scheelite ZrGeO4, P_{Ge}, 1 in 10 by r²SCAN -> lattice constant a 4.877 Å, lattice constant c 10.59 Å, mean distance from the doped site to its 4 nearest neighbours 1.554 Å, change in volume per atom 0.127 %
tetragonal Ta2Nb2Ru (I4/mmm) by vdW-DF3-opt1 (remark: doubtful: it includes the strain energy of another functional's geometry) -> formation energy -0.22 eV per atom
Zn2GeSiN4 (I-4), Bi substituting for Ge, 1 in 4 by WC (remark: doubtful: it includes the strain energy of another functional's geometry) -> substitution energy 4.29 eV
(11-20)-oriented trigonal CaCu2As2 surface (P-3m1), 6.0 Å film by r²SCAN -> surface energy 0.81 J/m²
RbIn4I5, thin film exposing the (100) face, about 11 Å thick ({310} on the underlying cubic axes), with Li for the outermost In by mTASK -> ionization potential 4.68 eV
InGaZnO4 (R3m), (11-20) surface, 6.6 Å film by SevenNet-l3i5 (machine-learned potential) -> surface energy 0.93 J/m²
rhombohedral Sn3TeSe8 (R-3m), freestanding sheet, 1 layer by r²SCAN (remark: doubtful: it includes the strain energy of another functional's geometry) -> formation energy -0.29 eV per atom
Ni3InAl2 (P4/mmm) by PBEsol -> elastic constant C33 236.0 GPa, elastic constant C44 87.55 GPa, Poisson's ratio (Hill average) 0.309, longitudinal speed of sound in a polycrystal 5.783 km/s, transverse speed of sound in a polycrystal 3.042 km/s, elastic Debye temperature 433.0 K
(110)-oriented tetragonal Pt8Ge surface (I4/mmm), 11.7 Å film by PET-MAD-S 1.6 (machine-learned potential) -> surface energy 1.97 J/m²
monoclinic IrSi (P2_1/c) by rev-vdW-DF2 -> density of states within about 0.2 eV of the Fermi level 0.108 states/eV per atom
(001)-oriented monoclinic VSnS4 surface (P2_1/c), 6.2 Å film by HSE06 (remark: doubtful: it includes the strain energy of another functional's geometry) -> surface energy 0.05 J/m²
trigonal HfZrTiTe6 (P3m1), V_{Te} (q = 0) (site 1 of 6), 36-atom cell by r²SCAN+D3(BJ) -> density of states within about 0.4 eV of the Fermi level 0.425 states/eV per atom
triclinic MgHfZn11 (P-1), Cd_{Zn} (site 5 of 7), 1 in 22 by HISS -> density of states within about 0.4 eV of the Fermi level 0.188 states/eV per atom
(110)-oriented tetragonal AgCl surface (P4_2/mnm), 12.5 Å film by OFR2 (remark: doubtful: the cells may differ in a second way, such as a distortion that only some of them made, so their differences needn't come from the stated change) -> ionization potential 6.17 eV [experimental value: AgCl (Fm-3m): ionisation energy = 6 eV (photoemission threshold)]
(111)-oriented cubic Rb2WBr6 surface (Fm-3m), 11.9 Å film by PBEsol -> density of states within about 0.2 eV of the Fermi level 1.185 states/eV per atom
hexagonal TiSe (P-6m2) by SevenNet-l3i5 (machine-learned potential) -> formation energy -1.12 eV per atom [experimental value: TiSe (phase not stated): formation enthalpy = -222 kJ/mol (298.15 K, provisional value, uncertainty 42 kJ/mol, phase homogeneity range uncertain, calorimetry)]
trigonal Ru3Ir2Co5 (P3m1) by rev-vdW-DF2 -> density of states within about 0.4 eV of the Fermi level 1.109 states/eV per atom, spin polarisation near the Fermi level -9.75 %, largest spin moment on one atom 1.633 μB
tetragonal Hf3Si2 (P4/mbm), Pb_{Hf} (6-fold site), 1 in 18 by r²SCAN -> lattice constant a 7.003 Å, lattice constant c 3.720 Å, mean distance from the doped site to its 6 nearest neighbours 2.954 Å, change in volume per atom 1.688 %
Mg2Ag3PdZn2 (Fmmm) by LDA (VWN) -> density of states within about 0.4 eV of the Fermi level 0.299 states/eV per atom
tetragonal MnNi5P (P4/mmm) by r²SCAN -> density of states within about 0.4 eV of the Fermi level 0.627 states/eV per atom, spin polarisation near the Fermi level 5.94 %, largest spin moment on one atom 3.778 μB
cubic TiSiO4 (F-43m), Li_{i} (q = 0), 24-atom cell by BEEF-vdW -> net spin moment of the cell 0.990 μB, largest spin moment on one atom 0.232 μB
trigonal Ni2AgIn2 (P3m1) by PBEsol -> elastic constant C33 214.4 GPa, elastic constant C44 32.19 GPa, Poisson's ratio (Hill average) 0.354, longitudinal speed of sound in a polycrystal 4.284 km/s, transverse speed of sound in a polycrystal 2.035 km/s, elastic Debye temperature 267.0 K
monoclinic Hf2PdNiSi4 (Pm), Sb_{Si} (site 4 of 4), 1 in 16 by OFR2 -> density of states within about 0.4 eV of the Fermi level 0.477 states/eV per atom
(110)-oriented tetragonal Ag3Cu2 surface (P4mm), 8.1 Å film by HSE06 -> theoretical band gap 0.00 eV